compound	space group	case	method	result
monoclinic Sr₂SnPbSi	#6	(010) in-plane biaxial strain of +2.4%	DFT (PBEsol)	lowest optical phonon at the zone centre (negative if imaginary) 50.20 cm⁻¹
orthorhombic MoPd₃	#59	-	r2SCAN meta-GGA	bulk modulus 229 GPa
cubic MnPd₂In	#225	-	rMS-RPBEl	net magnetic moment 1.11 μB per atom
orthorhombic SnCdS₂	#47	-	rev-vdW-DF2	density of states within about 0.2 eV of the Fermi level 0.176 states/eV per atom; mean Fermi velocity 7.417 10⁵ m/s